potassium bromide (space group Pm-3m, No. 221)
functional: r²SCAN+rVV10
vibrational Helmholtz free energy at 50 K: 16 meV/atom
vibrational Helmholtz free energy at 100 K: 8 meV/atom
vibrational Helmholtz free energy at 200 K: -23 meV/atom
vibrational Helmholtz free energy at 298 K: -66 meV/atom
vibrational Helmholtz free energy at 600 K: -243 meV/atom
vibrational Helmholtz free energy at 1000 K: -537 meV/atom

BaGa(BO3)F2 (space group P63/m)
functional: r²SCAN
vibrational Helmholtz free energy at 50 K: 78 meV/atom
vibrational Helmholtz free energy at 100 K: 76 meV/atom
vibrational Helmholtz free energy at 200 K: 65 meV/atom
vibrational Helmholtz free energy at 298 K: 47 meV/atom
vibrational Helmholtz free energy at 600 K: -43 meV/atom
vibrational Helmholtz free energy at 1000 K: -214 meV/atom

HoKP<sub>4</sub>O<sub>12</sub> (space group C2/c, No. 15)
functional: r²SCAN
vibrational Helmholtz free energy at 50 K: 95 meV/atom
vibrational Helmholtz free energy at 100 K: 93 meV/atom
vibrational Helmholtz free energy at 200 K: 84 meV/atom
vibrational Helmholtz free energy at 298 K: 69 meV/atom
vibrational Helmholtz free energy at 600 K: -7 meV/atom
vibrational Helmholtz free energy at 1000 K: -158 meV/atom

CuAgPS<sub>4</sub> (space group I-4, No. 82)
functional: r²SCAN
vibrational Helmholtz free energy at 50 K: 41 meV/atom
vibrational Helmholtz free energy at 100 K: 37 meV/atom
vibrational Helmholtz free energy at 200 K: 18 meV/atom
vibrational Helmholtz free energy at 298 K: -10 meV/atom
vibrational Helmholtz free energy at 600 K: -137 meV/atom
vibrational Helmholtz free energy at 1000 K: -364 meV/atom

BiCr3(BO3)4 (space group R32)
functional: r²SCAN+U
vibrational Helmholtz free energy at 50 K: 101 meV/atom
vibrational Helmholtz free energy at 100 K: 100 meV/atom
vibrational Helmholtz free energy at 200 K: 94 meV/atom
vibrational Helmholtz free energy at 298 K: 83 meV/atom
vibrational Helmholtz free energy at 600 K: 18 meV/atom
vibrational Helmholtz free energy at 1000 K: -118 meV/atom

MnNaKO<sub>2</sub> (space group Cccm, No. 66)
functional: r²SCAN+U
vibrational Helmholtz free energy at 50 K: 45 meV/atom
vibrational Helmholtz free energy at 100 K: 42 meV/atom
vibrational Helmholtz free energy at 200 K: 28 meV/atom
vibrational Helmholtz free energy at 298 K: 4 meV/atom
vibrational Helmholtz free energy at 600 K: -108 meV/atom
vibrational Helmholtz free energy at 1000 K: -315 meV/atom

MnFe<sub>2</sub>Sb<sub>2</sub>P<sub>6</sub>O<sub>24</sub> (space group R-3, No. 148)
functional: r²SCAN+U
vibrational Helmholtz free energy at 50 K: 92 meV/atom
vibrational Helmholtz free energy at 100 K: 91 meV/atom
vibrational Helmholtz free energy at 200 K: 83 meV/atom
vibrational Helmholtz free energy at 298 K: 70 meV/atom
vibrational Helmholtz free energy at 600 K: -3 meV/atom
vibrational Helmholtz free energy at 1000 K: -152 meV/atom

K2MoS4 (space group Pnma)
functional: r²SCAN+rVV10
vibrational Helmholtz free energy at 50 K: 33 meV/atom
vibrational Helmholtz free energy at 100 K: 28 meV/atom
vibrational Helmholtz free energy at 200 K: 5 meV/atom
vibrational Helmholtz free energy at 298 K: -28 meV/atom
vibrational Helmholtz free energy at 600 K: -171 meV/atom
vibrational Helmholtz free energy at 1000 K: -419 meV/atom

MnBi<sub>2</sub>CaO<sub>6</sub> (space group R3, No. 146)
functional: r²SCAN+U
vibrational Helmholtz free energy at 50 K: 56 meV/atom
vibrational Helmholtz free energy at 100 K: 54 meV/atom
vibrational Helmholtz free energy at 200 K: 42 meV/atom
vibrational Helmholtz free energy at 298 K: 21 meV/atom
vibrational Helmholtz free energy at 600 K: -79 meV/atom
vibrational Helmholtz free energy at 1000 K: -268 meV/atom

CoTa2O6 (space group P42/mnm)
functional: r²SCAN+U
vibrational Helmholtz free energy at 50 K: 67 meV/atom
vibrational Helmholtz free energy at 100 K: 65 meV/atom
vibrational Helmholtz free energy at 200 K: 56 meV/atom
vibrational Helmholtz free energy at 298 K: 39 meV/atom
vibrational Helmholtz free energy at 600 K: -49 meV/atom
vibrational Helmholtz free energy at 1000 K: -220 meV/atom

AlB2-type BaGa2 (space group P6/mmm)
functional: r²SCAN
vibrational Helmholtz free energy at 50 K: 19 meV/atom
vibrational Helmholtz free energy at 100 K: 12 meV/atom
vibrational Helmholtz free energy at 200 K: -16 meV/atom
vibrational Helmholtz free energy at 298 K: -56 meV/atom
vibrational Helmholtz free energy at 600 K: -223 meV/atom
vibrational Helmholtz free energy at 1000 K: -505 meV/atom

Ra2H2Te (space group I4/mmm)
functional: r²SCAN+rVV10
vibrational Helmholtz free energy at 50 K: 62 meV/atom
vibrational Helmholtz free energy at 100 K: 55 meV/atom
vibrational Helmholtz free energy at 200 K: 32 meV/atom
vibrational Helmholtz free energy at 298 K: 0.0 meV/atom
vibrational Helmholtz free energy at 600 K: -131 meV/atom
vibrational Helmholtz free energy at 1000 K: -359 meV/atom

CaV4O10 (space group Pmm2)
functional: r²SCAN+U
vibrational Helmholtz free energy at 50 K: 75 meV/atom
vibrational Helmholtz free energy at 100 K: 74 meV/atom
vibrational Helmholtz free energy at 200 K: 65 meV/atom
vibrational Helmholtz free energy at 298 K: 50 meV/atom
vibrational Helmholtz free energy at 600 K: -31 meV/atom
vibrational Helmholtz free energy at 1000 K: -193 meV/atom

Ga2GeO4F2 (space group Pnma)
functional: r²SCAN
vibrational Helmholtz free energy at 50 K: 72 meV/atom
vibrational Helmholtz free energy at 100 K: 71 meV/atom
vibrational Helmholtz free energy at 200 K: 64 meV/atom
vibrational Helmholtz free energy at 298 K: 49 meV/atom
vibrational Helmholtz free energy at 600 K: -30 meV/atom
vibrational Helmholtz free energy at 1000 K: -189 meV/atom

mercury(II) orthoborate (space group R-3c, No. 167)
functional: r²SCAN+rVV10
vibrational Helmholtz free energy at 50 K: 84 meV/atom
vibrational Helmholtz free energy at 100 K: 81 meV/atom
vibrational Helmholtz free energy at 200 K: 67 meV/atom
vibrational Helmholtz free energy at 298 K: 46 meV/atom
vibrational Helmholtz free energy at 600 K: -51 meV/atom
vibrational Helmholtz free energy at 1000 K: -230 meV/atom

Sn<sub>2</sub>CdMgP<sub>4</sub> (space group I-4, No. 82)
functional: r²SCAN+rVV10
vibrational Helmholtz free energy at 50 K: 40 meV/atom
vibrational Helmholtz free energy at 100 K: 36 meV/atom
vibrational Helmholtz free energy at 200 K: 19 meV/atom
vibrational Helmholtz free energy at 298 K: -7 meV/atom
vibrational Helmholtz free energy at 600 K: -130 meV/atom
vibrational Helmholtz free energy at 1000 K: -351 meV/atom

manganese(II) ferrocyanide (space group P-31m, No. 162)
functional: r²SCAN
vibrational Helmholtz free energy at 50 K: 105 meV/atom
vibrational Helmholtz free energy at 100 K: 104 meV/atom
vibrational Helmholtz free energy at 200 K: 96 meV/atom
vibrational Helmholtz free energy at 298 K: 80 meV/atom
vibrational Helmholtz free energy at 600 K: 2 meV/atom
vibrational Helmholtz free energy at 1000 K: -151 meV/atom

K2ThTeO6 (space group Fm-3m)
functional: r²SCAN
vibrational Helmholtz free energy at 50 K: 56 meV/atom
vibrational Helmholtz free energy at 100 K: 54 meV/atom
vibrational Helmholtz free energy at 200 K: 42 meV/atom
vibrational Helmholtz free energy at 298 K: 22 meV/atom
vibrational Helmholtz free energy at 600 K: -79 meV/atom
vibrational Helmholtz free energy at 1000 K: -269 meV/atom

Ag<sub>2</sub>SeS<sub>3</sub> (space group Cc, No. 9)
functional: r²SCAN
vibrational Helmholtz free energy at 50 K: 28 meV/atom
vibrational Helmholtz free energy at 100 K: 21 meV/atom
vibrational Helmholtz free energy at 200 K: -4 meV/atom
vibrational Helmholtz free energy at 298 K: -40 meV/atom
vibrational Helmholtz free energy at 600 K: -193 meV/atom
vibrational Helmholtz free energy at 1000 K: -455 meV/atom

CrGeWO<sub>6</sub> (space group P4<sub>2</sub>nm, No. 102)
functional: r²SCAN+U
vibrational Helmholtz free energy at 50 K: 79 meV/atom
vibrational Helmholtz free energy at 100 K: 78 meV/atom
vibrational Helmholtz free energy at 200 K: 72 meV/atom
vibrational Helmholtz free energy at 298 K: 60 meV/atom
vibrational Helmholtz free energy at 600 K: -10 meV/atom
vibrational Helmholtz free energy at 1000 K: -158 meV/atom

TlAg2AsS4 (space group I222)
functional: r²SCAN
vibrational Helmholtz free energy at 50 K: 27 meV/atom
vibrational Helmholtz free energy at 100 K: 19 meV/atom
vibrational Helmholtz free energy at 200 K: -10 meV/atom
vibrational Helmholtz free energy at 298 K: -49 meV/atom
vibrational Helmholtz free energy at 600 K: -211 meV/atom
vibrational Helmholtz free energy at 1000 K: -486 meV/atom

AgNiS<sub>2</sub>O<sub>8</sub> (space group P-1, No. 2)
functional: r²SCAN+U
vibrational Helmholtz free energy at 50 K: 88 meV/atom
vibrational Helmholtz free energy at 100 K: 86 meV/atom
vibrational Helmholtz free energy at 200 K: 76 meV/atom
vibrational Helmholtz free energy at 298 K: 59 meV/atom
vibrational Helmholtz free energy at 600 K: -23 meV/atom
vibrational Helmholtz free energy at 1000 K: -184 meV/atom

HfH<sub>2</sub>Te (space group R3m, No. 160)
functional: r²SCAN
vibrational Helmholtz free energy at 50 K: 100 meV/atom
vibrational Helmholtz free energy at 100 K: 98 meV/atom
vibrational Helmholtz free energy at 200 K: 86 meV/atom
vibrational Helmholtz free energy at 298 K: 68 meV/atom
vibrational Helmholtz free energy at 600 K: -17 meV/atom
vibrational Helmholtz free energy at 1000 K: -178 meV/atom

Ti<sub>3</sub>MgN (space group Pm-3m, No. 221)
functional: r²SCAN
vibrational Helmholtz free energy at 50 K: 54 meV/atom
vibrational Helmholtz free energy at 100 K: 53 meV/atom
vibrational Helmholtz free energy at 200 K: 43 meV/atom
vibrational Helmholtz free energy at 298 K: 25 meV/atom
vibrational Helmholtz free energy at 600 K: -70 meV/atom
vibrational Helmholtz free energy at 1000 K: -254 meV/atom

AgLaSrSe<sub>3</sub> (space group Pnma, No. 62)
functional: r²SCAN+rVV10
vibrational Helmholtz free energy at 50 K: 20 meV/atom
vibrational Helmholtz free energy at 100 K: 14 meV/atom
vibrational Helmholtz free energy at 200 K: -13 meV/atom
vibrational Helmholtz free energy at 298 K: -51 meV/atom
vibrational Helmholtz free energy at 600 K: -213 meV/atom
vibrational Helmholtz free energy at 1000 K: -488 meV/atom

BaPdS<sub>2</sub>O<sub>8</sub> (space group C2/m, No. 12)
functional: r²SCAN
vibrational Helmholtz free energy at 50 K: 87 meV/atom
vibrational Helmholtz free energy at 100 K: 85 meV/atom
vibrational Helmholtz free energy at 200 K: 73 meV/atom
vibrational Helmholtz free energy at 298 K: 55 meV/atom
vibrational Helmholtz free energy at 600 K: -34 meV/atom
vibrational Helmholtz free energy at 1000 K: -202 meV/atom

TiCl3 (space group C2/c)
functional: r²SCAN+U+rVV10
vibrational Helmholtz free energy at 50 K: 36 meV/atom
vibrational Helmholtz free energy at 100 K: 33 meV/atom
vibrational Helmholtz free energy at 200 K: 15 meV/atom
vibrational Helmholtz free energy at 298 K: -12 meV/atom
vibrational Helmholtz free energy at 600 K: -138 meV/atom
vibrational Helmholtz free energy at 1000 K: -364 meV/atom

CuHoS<sub>2</sub> (space group Pnma, No. 62)
functional: r²SCAN
vibrational Helmholtz free energy at 50 K: 32 meV/atom
vibrational Helmholtz free energy at 100 K: 28 meV/atom
vibrational Helmholtz free energy at 200 K: 8 meV/atom
vibrational Helmholtz free energy at 298 K: -23 meV/atom
vibrational Helmholtz free energy at 600 K: -159 meV/atom
vibrational Helmholtz free energy at 1000 K: -399 meV/atom

CrNa<sub>2</sub>H<sub>2</sub>F<sub>8</sub> (space group C2/m, No. 12)
functional: r²SCAN+U
vibrational Helmholtz free energy at 50 K: 88 meV/atom
vibrational Helmholtz free energy at 100 K: 86 meV/atom
vibrational Helmholtz free energy at 200 K: 75 meV/atom
vibrational Helmholtz free energy at 298 K: 56 meV/atom
vibrational Helmholtz free energy at 600 K: -37 meV/atom
vibrational Helmholtz free energy at 1000 K: -214 meV/atom

lanthanum nickel borocarbide (space group I4/mmm, No. 139)
functional: r²SCAN
vibrational Helmholtz free energy at 50 K: 67 meV/atom
vibrational Helmholtz free energy at 100 K: 65 meV/atom
vibrational Helmholtz free energy at 200 K: 55 meV/atom
vibrational Helmholtz free energy at 298 K: 36 meV/atom
vibrational Helmholtz free energy at 600 K: -56 meV/atom
vibrational Helmholtz free energy at 1000 K: -233 meV/atom

bismuth manganese oxynitrate (space group P312, No. 149)
functional: r²SCAN+U+rVV10
vibrational Helmholtz free energy at 50 K: 76 meV/atom
vibrational Helmholtz free energy at 100 K: 74 meV/atom
vibrational Helmholtz free energy at 200 K: 64 meV/atom
vibrational Helmholtz free energy at 298 K: 47 meV/atom
vibrational Helmholtz free energy at 600 K: -39 meV/atom
vibrational Helmholtz free energy at 1000 K: -206 meV/atom

MnOF (space group C2/m)
functional: r²SCAN+U
vibrational Helmholtz free energy at 50 K: 64 meV/atom
vibrational Helmholtz free energy at 100 K: 63 meV/atom
vibrational Helmholtz free energy at 200 K: 54 meV/atom
vibrational Helmholtz free energy at 298 K: 38 meV/atom
vibrational Helmholtz free energy at 600 K: -48 meV/atom
vibrational Helmholtz free energy at 1000 K: -218 meV/atom